Simulation summary

1. Cu2SiSeS2 [Imm2]: r²SCAN vibrational frequency with the highest IR intensity 286 1/cm, intensity of the strongest IR band 605 km/mol, total IR intensity 1548 km/mol, maximum polar-mode LO frequency ω_LO 571 1/cm
2. Nb2FeNiSn2 [I-42d]: r²SCAN vibrational frequency with the highest IR intensity 257 1/cm, intensity of the strongest IR band 1522 km/mol, total IR intensity 5283 km/mol, maximum polar-mode LO frequency ω_LO 323 1/cm
3. ZnMn2O4 [I41/a]: r²SCAN+U and HSE06 vibrational frequency with the highest IR intensity 471 1/cm, intensity of the strongest IR band 1608 km/mol, total IR intensity 4643 km/mol, maximum polar-mode LO frequency ω_LO 734 1/cm
4. Sr2Pb [Pnma]: r²SCAN vibrational frequency with the highest IR intensity 77 1/cm, intensity of the strongest IR band 135 km/mol, total IR intensity 418 km/mol, maximum polar-mode LO frequency ω_LO 126 1/cm
5. Ag2Cu(NO3)4 [P-1]: r²SCAN and HSE06 vibrational frequency with the highest IR intensity 1284 1/cm, intensity of the strongest IR band 1337 km/mol, total IR intensity 8949 km/mol, maximum polar-mode LO frequency ω_LO 1535 1/cm
6. BaCaGa4O8 [Imm2]: r²SCAN vibrational frequency with the highest IR intensity 651 1/cm, intensity of the strongest IR band 892 km/mol, total IR intensity 7756 km/mol, maximum polar-mode LO frequency ω_LO 807 1/cm
7. Au(BF4)F [P4/n]: r²SCAN and HSE06 vibrational frequency with the highest IR intensity 1016 1/cm, intensity of the strongest IR band 1924 km/mol, total IR intensity 3226 km/mol, maximum polar-mode LO frequency ω_LO 1129 1/cm
8. Ba2W3O10 [C2/m]: r²SCAN+U and HSE06 vibrational frequency with the highest IR intensity 150 1/cm, intensity of the strongest IR band 2598 km/mol, total IR intensity 19183 km/mol, maximum polar-mode LO frequency ω_LO 900 1/cm
9. Ca3Te2S [P-3m1]: r²SCAN+rVV10 and r²SCAN vibrational frequency with the highest IR intensity 189 1/cm, intensity of the strongest IR band 1078 km/mol, total IR intensity 2056 km/mol, maximum polar-mode LO frequency ω_LO 287 1/cm
10. MgFeGaO4 [Imma]: r²SCAN+U and HSE06 vibrational frequency with the highest IR intensity 351 1/cm, intensity of the strongest IR band 1529 km/mol, total IR intensity 4887 km/mol, maximum polar-mode LO frequency ω_LO 700 1/cm
11. Sn3GeO8 [Immm]: r²SCAN vibrational frequency with the highest IR intensity 455 1/cm, intensity of the strongest IR band 3065 km/mol, total IR intensity 9358 km/mol, maximum polar-mode LO frequency ω_LO 790 1/cm
12. C6H6Li2O6 [C2/m]: r²SCAN+rVV10 and r²SCAN vibrational frequency with the highest IR intensity 3514 1/cm, intensity of the strongest IR band 3724 km/mol, total IR intensity 15666 km/mol, maximum polar-mode LO frequency ω_LO 3566 1/cm
13. CsK2Sb [Fm-3m]: r²SCAN+rVV10 and r²SCAN vibrational frequency with the highest IR intensity 105 1/cm, intensity of the strongest IR band 223 km/mol, total IR intensity 367 km/mol, maximum polar-mode LO frequency ω_LO 126 1/cm
14. BaMg2S3 [Immm]: r²SCAN vibrational frequency with the highest IR intensity 291 1/cm, intensity of the strongest IR band 615 km/mol, total IR intensity 2720 km/mol, maximum polar-mode LO frequency ω_LO 418 1/cm
15. Pd2AuF6 [C2/m]: r²SCAN+rVV10 and HSE06 vibrational frequency with the highest IR intensity 517 1/cm, intensity of the strongest IR band 977 km/mol, total IR intensity 1855 km/mol, maximum polar-mode LO frequency ω_LO 598 1/cm
16. Sr2YSbO6 [P21/c]: r²SCAN vibrational frequency with the highest IR intensity 355 1/cm, intensity of the strongest IR band 894 km/mol, total IR intensity 7838 km/mol, maximum polar-mode LO frequency ω_LO 719 1/cm